First-principles data

Calculations on RbNiBiF6 (P3) with CHGNet 0.3.0 (machine-learned potential) yield a bulk modulus B of 13 GPa.
Calculations on copper selenophosphate (P-43m) with SevenNet-l3i5 (machine-learned potential) yield a bulk modulus B of 65 GPa.
With rVV10, we obtain for TiPt2Se3Te3 (P3m1) a bulk modulus B of 47 GPa.
With PET-OMAD-S (machine-learned potential), we obtain for Hf2ZrAlC4 (Pmmm) a bulk modulus B of 220 GPa.
Calculations on WInO4 (Cmmm) with HSE06 yield a bulk modulus B of 220 GPa.
With EAM (force field), we obtain for TiTaWMo (Pmmm) a bulk modulus B of 214 GPa.
Calculations on Y2SiS (R-3m) with HSE06 yield a bulk modulus B of 73 GPa.
With PBEsol, we obtain for Ba2Sr2P2O (I4/mmm) a bulk modulus B of 51 GPa.
With PET-MAD-S 1.6 (machine-learned potential), we obtain for MoNb4N5 (P-6m2) a bulk modulus B of 255 GPa.
Calculations on MgTaPt6 (Cmmm) with PBEsol yield a bulk modulus B of 247 GPa.
With PET-MAD-S 1.6 (machine-learned potential), we obtain for RbLi2Sb (R-3m) a bulk modulus B of 17 GPa.
With EAM (force field), we obtain for Ta2Mo3 (I4/mmm) a bulk modulus B of 228 GPa.
Calculations on SrGa2SiN4 (I-42m) with PBEsol yield a bulk modulus B of 147 GPa.
With PBEsol, we obtain for Al4SnSiS2 (I-4) a bulk modulus B of 62 GPa.
With SOGGA11, we obtain for IrPTe (P213) a bulk modulus B of 185 GPa.
With PBEsol, we obtain for BaZrN2 (I-42d) a bulk modulus B of 86 GPa.
With r2SCAN, we obtain for Sr3InO (Pm-3m) a bulk modulus B of 43 GPa.
With PBEsol, we obtain for sodium cadmium orthophosphate (I-4) a bulk modulus B of 52 GPa.
Calculations on Li2AgPSeS3 (Cm) with SevenNet-0 (machine-learned potential) yield a bulk modulus B of 29 GPa.
Calculations on BaSrAuSb (F-43m) with LDA yield a bulk modulus B of 45 GPa.
With SevenNet-0 (machine-learned potential), we obtain for Al3Ga5Si4O20 (P1) a bulk modulus B of 92 GPa.
Calculations on SnGe3Si6 (R3m) with GFN1-xTB (tight binding) yield a bulk modulus B of 74 GPa.
Calculations on BeZn2SeTeS (Cm) with PBEsol yield a bulk modulus B of 66 GPa.
Calculations on Ta5Nb (Cmmm) with PET-OMat-S (machine-learned potential) yield a bulk modulus B of 184 GPa.